{"formula": "F-Si(100) surface (2×1, 1 F on each dimer atom)", "case": "etch step ClF(g) → Cl (on the site's own Si) + F (on a further Si and a further Si), with the surface's Si-Si parted (the first reaction of ClF near the Si-Si dimer bond of (*Si)2(*SiF)SiF), A_cell = 1.18 nm²", "xc": "HSE06-D3(BJ)//r2SCAN+rVV10", "remark": "its k-points omit Γ, so the gap may be too wide", "calculated initial thin-slab band gap including surface states [eV]": 1.88, "vacuum-aligned HOMO level of the starting slab [eV]": -7.12, "energy of the lowest unoccupied state of the initial slab, referenced to vacuum [eV]": -5.24, "calculated thin-slab band gap including surface states at the transition state [eV]": 0.84, "calculated thin-slab energy gap with the products still on the surface, taking surface states into account [eV]": 1.66}
{"formula": "bare Ge(111), with adatoms and rest atoms (2×2)", "case": "etch step CH2F2(g) → CH2F (on 1 Ge) + F (on 1 Ge) (CH2F2 breaking its C-F bond), A_cell = 1.66 nm²", "xc": "HSE06-D3(BJ)//r2SCAN+rVV10", "remark": "its k-points omit Γ, so the gap may be too wide", "calculated initial thin-slab band gap including surface states [eV]": 0.86, "vacuum-aligned HOMO level of the starting slab [eV]": -4.87, "energy of the lowest unoccupied state of the initial slab, referenced to vacuum [eV]": -4.01, "calculated thin-slab band gap including surface states at the transition state [eV]": 0.83, "calculated thin-slab energy gap with the products still on the surface, taking surface states into account [eV]": 0.80}